single WSe₂ sheet, one impact of a neutral 15 eV Ar atom, θin = 0°, aimed 0.1 Å from the topmost atom, here Se, along a line 0.10 Å from Se in the top level and 1.81 Å from W 1.7 Å below the top level, surface at 0 K, at peak projectile force | RPBE on r²SCAN geometries (remark: not checked against measurements; one trajectory, not a mean) | E_pot relative to the resting slab plus the isolated projectile: 10.77 eV
Mo(110), with half a layer of O in threefold hollows (2×1), one impact of a neutral 35 eV Ar atom, incident along the normal, aimed at a point 0.1 Å from the highest Mo atom, on a line that passes 1.77 Å from O 1.1 Å above the top and 1.78 Å from O 1.1 Å above the top, slab at 0 K, at the moment of the greatest force on the projectile | r²SCAN (remark: not checked against measurements; one trajectory, not a mean) | E_pot relative to the resting slab plus the isolated projectile: 24.15 eV